Calculated properties

| formula | space group | method | DOS(E_F) [per eV per atom] |
|---|---|---|---|
| Mg6AuGa2 | Immm | DFT-r2SCAN | 0.41 |
| La2Pt4Ga3P | P-4m2 | DFT-r2SCAN | 0.55 |
| BaMg2RhIn | P4/mmm | DFT-r2SCAN | 0.52 |
| Ca2Ni4As3P | P-4m2 | DFT-r2SCAN | 0.60 |